Computed values

Within HSE, chalcopyrite CuGaSe2 in I-42d is found to have a theoretical energy gap of 1.41 eV. In experiments on CuGaSe2 (I-42d), the band gap is 1.68 eV (chalcopyrite, 300 K).
Within r²SCAN+rVV10, La₂VTe₄ (lanthanum vanadium telluride) in P2₁/m, No. 11 is found to have a theoretical energy gap of 0.00 eV.
AgBI₄ in I-4, No. 82 was studied in r²SCANh, where its theoretical energy gap equals 3.78 eV.
Within r²SCAN+U, CoFe₂MnO₁₀V₂ in Pmc2₁, No. 26 is found to have a theoretical energy gap of 1.46 eV.
Within HSE, tetragonal BCr is found to have a theoretical energy gap of 0.00 eV. When BCr (orthorhombic, Bf type, Cmcm) is measured, the band gap is 0 eV (metallic, no gap).
CuRhS₂ (copper rhodium sulfide) in P3m1, No. 156 was studied in HSE, where its theoretical energy gap equals 0.91 eV.
Br₂Ge in Fd-3m, No. 227 was studied in HSE, where its theoretical energy gap equals 3.31 eV.
BiRh3S6 in Pnma was studied in r²SCAN+rVV10, where its theoretical energy gap equals 0.00 eV.